Computed values

Crystal  Space group  Case  Functional  Remark  Result
reaction CCCC* → 2 C2* on Al-terminated θ-CuAl2(001)  -  -  r²SCAN+rVV10//rev-vdW-DF2  the same calculation in rev-vdW-DF2 missed its lab check; the surface itself rearranges  activation energy from the adsorbed reactant 1.16 eV
gas-phase dissociative ionization e⁻ + SiCl2(SMe) → SiCl2⁺ + SMe + 2 e⁻  -  -  ωB97M-V//ωB97X-D3(BJ)  not checked against measurements  0 K thermochemical threshold energy 11.39 eV
*CH3CH(CH2)OH → *CH3C(CH2)OH + *H over Cu(111)  -  -  harmonic transition-state theory on rev-vdW-DF2  this method missed its lab check on barriers  200 °C forward rate constant, log10(k/s⁻¹) 6.7; 300 °C forward rate constant, log10(k/s⁻¹) 7.9; 400 °C forward rate constant, log10(k/s⁻¹) 8.7; log10 of the backward rate constant in site⁻¹ s⁻¹ at 300 °C and unit coverages 5.2
α-quartz O2Si  P3_221, no. 154  oxygen-site carbon next to silicon-site boron, charge +1, C1 symmetry, local vibrational mode: the 4th highest of 4, shared by the defect's C and B, in a phonon gap  r2SCAN  -  kinetic energy distribution (KED) fraction for the C atom in the defect 0.39; kinetic energy distribution (KED) fraction for the B atom in the defect 0.18; mode kinetic energy fraction on O at 1.34 Å from the defect's B 0.16; mode kinetic energy fraction on O at 1.33 Å from the defect's B 0.14; polar angle θ of the displacement relative to c (defect C) 36 °
fcc Cu(111) / D022 Al3Nb(112) junction  -  stacking from bottom to top, 15:3 coincidence cell, strain ≤ 2.1%, close-packed rows rotated by 11° from one crystal to the next  LAK + Landauer transport  the same calculation in r2SCAN missed its lab check on sharp joins of pure metals; an idealized interface; sensitive to the cell, as the crystal has few channels  area-normalized resistance 7.67 fΩ m²; electron reflection coefficient R (mean), bottom Cu side incidence 93.3 %; R̄ for electrons incident from the upper Al3Nb 21.2 %; area-normalized Landauer conductance 0.07466 ×10¹⁵ S/m²
β-ZrF4(100) carrying one extra ZrF4 formula unit  -  reaction Zr* + 4 F* + 2 HNMe2(g) → ZrF2(NMe2)2(g) + 2 HF(g) at the added Zr atom (originally bonded to 6 F), 1.54 nm^2 surface supercell  ωB97M-V//r²SCAN+rVV10  r2SCAN+rVV10 missed its lab check on which materials etch  energy change of the overall reaction per etched atom 4.39 eV
Si27C18O45H54 model of porous organosilicate glass (SiCOH) with two methyls for every three silicon atoms  -  reaction Si-CH3 + H2 → Si-H + CH4 of one molecule with one Si-CH3 bond, before reaction, with the molecule sitting by one 1.84 Å bond taken as typical, where the attacked silicon bonds to 3 O and 1 C and the departing carbon to 3 H and 1 Si, making angles of 111°, 111° and 111° with the bond  r²SCAN+rVV10  the glass is a bond-switching model  Bader atomic charge Q of the attacked silicon centre 3.15 e; Bader charge q(C) of the leaving atom -0.74 e; partial charge (Bader) on the attacking H of the molecule -0.01 e; Bader charge on the transferred H atom 0.01 e
reaction NH3* + Cl* → NH2* + HCl* on Ni/Si-terminated NiSi(010) (axes b < a < c)  -  -  harmonic transition-state theory on rev-vdW-DF2  this method missed its lab check on barriers; a lower minimum lies just before the saddle  log10 of the forward rate constant in s⁻¹ at 200 °C, per site at unit coverages 1.3; log10 of the forward rate constant in s⁻¹ at 300 °C, per site at unit coverages 3.6; log10 of the forward rate constant in s⁻¹ at 400 °C, per site at unit coverages 5.3